With DFT (LDA), we obtain for NaLiAl2Se4 (space group I-4) an average electron effective mass of 0.24 m₀.
With optPBE-vdW, we obtain for ZnCdAl2As2O2 (space group P2_1) an average electron effective mass of 0.10 m₀.
Calculations on Sr2La2Ag2SeS5 (space group Cm) with PBEsol+D3(BJ) yield an average electron effective mass of 0.44 m₀.
With HISS, we obtain for Cu2InGaSe3S (space group P1) an average electron effective mass of 0.15 m₀.
With DFT-PBEsol, we obtain for CuSc3P2Te2 (space group P-4m2) (remark: doubtful: the gap is so narrow that the bands may be inverted) an average electron effective mass of 0.86 m₀.
Calculations on BeOsSi (space group I4mm) with DFT-HSE06 yield an average electron effective mass of 0.50 m₀.
Calculations on SnCd2Zn3Te6 (space group P3m1) with DFT-r2SCAN yield an average electron effective mass of 0.75 m₀.
With TASK, we obtain for CuCdAlS3 (space group Cm) an average electron effective mass of 0.27 m₀.